Computed values

Si GB diffusion in fcc Rh (along the Σ3(111)[11̄0] STGB); PBEsol (remark: the same calculation in r2SCAN missed its lab check); activation enthalpy of diffusion in the [11̄0] direction, including any defect formation enthalpy 3.01 eV; activation enthalpy of diffusion in the [112̄] direction, including any defect formation enthalpy 3.01 eV; activation energy in the easiest direction minus the bulk value -0.23 eV; Q_gb,min − Q_bulk + E_seg -0.30 eV
B diffusion along the Σ5 (001) twist grain boundary in fcc Ir; r²SCAN (remark: this method missed its lab check; may depend on the cell's width); activation enthalpy of diffusion in the [310] direction, including any defect formation enthalpy 1.71 eV; activation energy in the easiest direction minus the bulk value -0.69 eV; Q_gb,min − Q_bulk + E_seg -2.06 eV